First-principles data

[DFT (r2SCAN)] amorphous mixed oxide of indium, gallium and zinc in the atomic proportions 2:3:1, In atom (neighbours O at 2.03, 2.09, 2.11, 2.13 and 2.43 Å; nearest metal Ga at 3.14 Å; 2.42 Å from the defect) at an O vacancy (charge +1; the missing O was bonded to 2 In, 1 Ga and 1 Zn; nearest metals Zn at 1.6 Å, In at 1.9 Å, In at 2.4 Å, Ga at 2.6 Å and Ga at 3.7 Å) (remark: not checked against measurements; a learned potential made the glass; it may ionize in a larger cell; this method's Ga and In couplings were 30 to 70% too small in two measured radicals; the isotropic part lacks core polarization; this form is never the stable one in HSE06): ¹¹⁵In Fermi contact hyperfine coupling = 88.0 MHz, smallest-magnitude principal value of the ¹¹⁵In hyperfine tensor = 87.1 MHz, ¹¹⁵In A-tensor principal value (middle by absolute value) = 88.0 MHz, principal ¹¹⁵In hyperfine coupling constant of greatest magnitude = 89.0 MHz
[DFT (r2SCAN)] InGaZnO4 with an amorphous structure, In atom (neighbours O at 2.14, 2.16, 2.24, 2.27, 2.32 and 2.35 Å; nearest metal Zn at 3.15 Å; 3.85 Å from the defect) at an O vacancy (charge +1; the missing O was bonded to 1 In and 3 Ga; nearest metals Ga at 2.0 Å, Ga at 2.3 Å, Ga at 2.4 Å, In at 2.5 Å and Ga at 3.7 Å) (remark: not checked against measurements; a learned potential made the glass; it may ionize in a larger cell; this method's Ga and In couplings were 30 to 70% too small in two measured radicals; the isotropic part lacks core polarization; this form is never the stable one in HSE06): ¹¹⁵In Fermi contact hyperfine coupling = 93.1 MHz, smallest-magnitude principal value of the ¹¹⁵In hyperfine tensor = 92.5 MHz, ¹¹⁵In A-tensor principal value (middle by absolute value) = 93.0 MHz, principal ¹¹⁵In hyperfine coupling constant of greatest magnitude = 93.8 MHz
[LAK on r2SCAN geometries] amorphous indium gallium oxide with an atomic In:Ga ratio of 1:5, In atom (neighbours O at 2.13, 2.14, 2.14, 2.14, 2.21 and 2.33 Å; nearest metal Ga at 3.14 Å; 4.87 Å from the defect) at an O vacancy (charge +1; the missing O was bonded to 1 In and 2 Ga; nearest metals Ga at 1.7 Å, In at 1.9 Å, Ga at 2.3 Å, Ga at 3.2 Å and Ga at 3.4 Å) (remark: not checked against measurements; a learned potential made the glass; the isotropic part lacks core polarization; this form is never the stable one in HSE06): ¹¹⁵In Fermi contact hyperfine coupling = 38.1 MHz, smallest-magnitude principal value of the ¹¹⁵In hyperfine tensor = 36.0 MHz, ¹¹⁵In A-tensor principal value (middle by absolute value) = 36.3 MHz, principal ¹¹⁵In hyperfine coupling constant of greatest magnitude = 41.9 MHz
[HSE06 on r2SCAN geometries] amorphous mixed oxide of indium, gallium and zinc in the atomic proportions 2:1:3, In atom (neighbours O at 2.06, 2.06, 2.08, 2.17 and 2.29 Å; nearest metal Zn at 3.28 Å; 4.36 Å from the defect) at an O vacancy (charge +1; the missing O was bonded to 2 In and 2 Zn; nearest metals Zn at 2.0 Å, In at 2.0 Å, In at 2.4 Å, Zn at 2.8 Å and In at 3.4 Å) (remark: not checked against measurements; a learned potential made the glass; it may ionize in a larger cell; this method's Ga and In couplings were 30 to 70% too small in two measured radicals; the isotropic part lacks core polarization; this form is never the stable one in HSE06): ¹¹⁵In Fermi contact hyperfine coupling = 85.7 MHz, smallest-magnitude principal value of the ¹¹⁵In hyperfine tensor = 84.5 MHz, ¹¹⁵In A-tensor principal value (middle by absolute value) = 85.3 MHz, principal ¹¹⁵In hyperfine coupling constant of greatest magnitude = 87.2 MHz
[LAK on r2SCAN geometries] amorphous indium zinc oxide with an atomic In:Zn ratio of 1:5, In atom (neighbours O at 2.13, 2.14, 2.15, 2.16 and 2.18 Å; nearest metal Zn at 2.92 Å; 4.47 Å from the defect) at interstitial H (charge 0; as H on metal; nearest metals Zn at 1.8 Å, In at 2.0 Å, Zn at 2.8 Å, Zn at 2.9 Å and Zn at 3.0 Å) (remark: a learned potential made the glass; the structure isn't a minimum in HSE06; the isotropic part lacks core polarization; this form is never the stable one in HSE06): ¹¹⁵In Fermi contact hyperfine coupling = -23.3 MHz, smallest-magnitude principal value of the ¹¹⁵In hyperfine tensor = -21.0 MHz, ¹¹⁵In A-tensor principal value (middle by absolute value) = -24.1 MHz, principal ¹¹⁵In hyperfine coupling constant of greatest magnitude = -24.7 MHz
[DFT (r2SCAN)] amorphous In-Ga-Zn oxide (In:Ga:Zn = 4:2:3), In atom (neighbours O at 2.09, 2.12, 2.14, 2.21 and 2.42 Å; nearest metal In at 3.07 Å; 4.55 Å from the defect) at an O vacancy (charge +1; the missing O was bonded to 4 In; nearest metals In at 2.2 Å, In at 2.3 Å, In at 2.4 Å, In at 2.5 Å and In at 3.2 Å) (remark: not checked against measurements; a learned potential made the glass; it may ionize in a larger cell; this method's Ga and In couplings were 30 to 70% too small in two measured radicals; the isotropic part lacks core polarization; this form is never the stable one in HSE06): ¹¹⁵In Fermi contact hyperfine coupling = 371 MHz, smallest-magnitude principal value of the ¹¹⁵In hyperfine tensor = 368 MHz, ¹¹⁵In A-tensor principal value (middle by absolute value) = 369 MHz, principal ¹¹⁵In hyperfine coupling constant of greatest magnitude = 376 MHz
[DFT (r2SCAN)] amorphous indium gallium oxide with an atomic In:Ga ratio of 1:1, In atom (neighbours O at 2.07, 2.12, 2.15, 2.20 and 2.34 Å; nearest metal Ga at 2.93 Å; 2.23 Å from the defect) at an O vacancy (charge +1; the missing O was bonded to 3 In and 1 Ga; nearest metals In at 2.1 Å, In at 2.2 Å, In at 2.5 Å, Ga at 3.2 Å and Ga at 3.2 Å) (remark: not checked against measurements; a learned potential made the glass; this method's Ga and In couplings were 30 to 70% too small in two measured radicals; the isotropic part lacks core polarization; this form is never the stable one in HSE06): ¹¹⁵In Fermi contact hyperfine coupling = 830 MHz, smallest-magnitude principal value of the ¹¹⁵In hyperfine tensor = 802 MHz, ¹¹⁵In A-tensor principal value (middle by absolute value) = 805 MHz, principal ¹¹⁵In hyperfine coupling constant of greatest magnitude = 883 MHz
[HSE06 on r2SCAN geometries] amorphous mixed oxide of indium, gallium and zinc in the atomic proportions 5:1:3, In atom (neighbours O at 2.07, 2.17, 2.17, 2.17 and 2.29 Å; nearest metal Zn at 3.19 Å; 4.63 Å from the defect) at an O vacancy (charge +1; the missing O was bonded to 4 In; nearest metals In at 2.0 Å, In at 2.4 Å, In at 2.6 Å, In at 2.6 Å and Zn at 3.3 Å) (remark: not checked against measurements; a learned potential made the glass; it may ionize in a larger cell; this method's Ga and In couplings were 30 to 70% too small in two measured radicals; the isotropic part lacks core polarization): ¹¹⁵In Fermi contact hyperfine coupling = 148 MHz, smallest-magnitude principal value of the ¹¹⁵In hyperfine tensor = 144 MHz, ¹¹⁵In A-tensor principal value (middle by absolute value) = 145 MHz, principal ¹¹⁵In hyperfine coupling constant of greatest magnitude = 156 MHz